Simulation summary

At the r2SCAN meta-GGA level, HfTa3PbB4 in Cmcm shows an energy of formation of -0.74 eV per atom.